[r²SCAN] monoclinic CdSiAsP (Cc): density = 4.55 g/cm3, formation energy ΔEcp relative to the most competing phases = 3 meV/atom, cohesive energy Ec = 3.24 eV/atom
[HSE] RbCuMnSe2 (I-4m2): theoretical direct gap Eg^dir = 2.63 eV
[r²SCAN] orthorhombic La4SiO2 (Cmcm): ΔHf = -2.0 eV/atom
[r²SCAN] triclinic TiZrCa2Si2O10 (P-1): bulk modulus = 126 GPa